{"compound": "L-SbOF", "space_group": "Pnma", "method": "r2SCAN", "zero-frequency permittivity ε(0) used in polaron modelling": 20.5}
{"compound": "Ti2O3F2", "space_group": "C2/c, No. 15", "method": "r2SCAN", "zero-frequency permittivity ε(0) used in polaron modelling": 36.3}